Simulation summary

Formula	Functional	Remark	Hopping activation energy on the upper side of the step, on the terrace [eV]	Ledge diffusion barrier, hopping at the foot of the step [eV]	Step-descent barrier by hopping, from the upper step edge [eV]	Ehrlich–Schwoebel barrier for hopping (step-descent saddle energy minus terrace saddle energy) [eV]	Activation energy for step descent via the exchange mechanism, starting at the upper edge [eV]	ES barrier for descent by exchange, E_saddle(step) − E_saddle(terrace) [eV]
single Mn atom adsorbed at an A-type, square-microfaceted step of Mg(0001)	DFT (PBEsol)	the same calculation in r2SCAN+rVV10 missed its lab check on barriers; the adatom is metastable, as it's lower once it enters or rearranges the surface	0.020	0.365	0.255	0.260	0.005	0.009